DFT results

r2SCAN+rVV10 predicts that a surface Ge atom (bonded to 3 Ge, and to Ga of the adsorbate; 0.2 Å below the adsorbate-free surface's top heavy atom) beside intact adsorbed GaEt3 on adsorbate-free Ge(100) with buckled Ge-Ge dimers in a p(2×2) arrangement (θ = 0.78 nm⁻²) (remark: at best metastable, as a reacted form is lower) has a length of the shortest germanium–germanium bond of 2.48 Å, a largest bonded Ge–Ge distance of 2.50 Å and a germanium–gallium bond distance to the adsorbate of 2.62 Å.